* Ca2 Hf7 O16 (space group No. 148), neutral O vacancy (V_O), 6c site (0, 0, 0.43), under O-rich conditions: DFT-r2SCAN formation enthalpy 6.20 eV
* kiddcreekite (Cu6SnWS8), N substitutional on S (N_S), on the 16e position, fractional coordinates 0.88, 0.88, 0.88: DD-RSH-CAM acceptor ionization energy (-/0) 1.12 eV, (-/0) charge transition level below the CBM 1.05 eV